ZrOSe in I-4m2
functional: SevenNet-0 (machine-learned potential)
enthalpy of formation: -1.64 eV per atom